| Compound | Space group | Case | Functional | Remark | Result |
|---|---|---|---|---|---|
| P on W's site in amorphous WSi2 | - | mean over sites | RPBE on r²SCAN geometries | not checked against measurements; a learned potential made the glass; some hops differ from the host atom's; only 2 sites gave a value; sites were chosen for an easy hop of the host's atom | binding energy to a neighbouring W vacancy (positive if they attract) 0.55 eV; activation energy of the vacancy hop relative to W's own (barrier difference less binding) -1.37 eV |
| regular Hf-O bond near the interface of HfO2 on Ge(001) | - | 1.8 Å into the amorphous HfO2 from interface 1, the upper (001) face of Ge against HfO2, total charge 0, reaction: among the atoms of Hf-O + HF, a step that breaks O-Hf, O-Hf, O-Hf, O-Hf, Hf-O and O-H and forms O-Hf and O-H | r2SCAN | one path at one site in one model; a more direct path may be much lower; not checked against measurements | energy of the transition state relative to the neutral site alone and HF in the gas 0.20 eV |
| BAs | F-43m | interstitial O at the As core of the 90° Shockley partial, Burgers vector 1/6⟨112⟩, line along ⟨110⟩, glide plane (111), core structure: glide set, with the double-period reconstruction, one defect per 13.5 Å of line | dielectric-dependent r²SCAN hybrid on r²SCAN geometries | the same calculation in r2SCAN missed its lab check in Si; the clean core has a lower form, which was corrected for; the core shifts or is rebuilt, so it depends on the defects' spacing; includes the potential of a charged line, which depends on the cell | binding energy to the dislocation (positive if they attract, Fermi level 46% of the way up the gap, charge -2 at the core and 0 in the bulk) 2.39 eV |
| antipolar Pbca-ZrO2 with 6.25% of the host cations replaced by indium and 1.56% of the oxygen sites left vacant to compensate | - | +2% biaxial strain relative to the polar phase's (001) plane, lowest-energy orientation for this phase, one Zr30In2O63 SQS cell | r²SCAN+rVV10 | - | mean Bader charge of In 2.00 e; mean Bader charge of Zr 2.69 e; mean Bader charge of O -1.34 e |